Computed values

crystal & symmetry & case & theory & remark & result \\
\hline
Sc3P & Pnma & Mg substituting for Sc (3-fold site), 1 in 24 & HSE & - & substitution energy 0.8 eV \\
Ti$_{2}$Se$_{3}$ (titanium selenide) & P2$_{1}$/m, monoclinic & (0 1 0)-oriented surface, 8.8 Å film & HSEsol & doubtful: this k-mesh is coarse for a metal & work function 4.8 eV \\
AlInAsSb & P3m1, trigonal & neutral Al$_{\mathrm{As}}$ defect, 36-atom cell & BEEF-vdW & - & calculated gap between filled and empty levels 0.000 eV \\
Co$_{3}$Pt$_{2}$Al intermetallic & P4/mmm, tetragonal & - & GGA-PBEsol & - & density of states within about 0.2 eV of the Fermi level 1.108 states/eV per atom; spin polarisation near the Fermi level -53.26 %; shear modulus (Hill average) 108.5 GPa; Young's modulus (Hill average) 280.5 GPa; elastic constant C11 393.7 GPa; elastic constant C12 107.2 GPa \\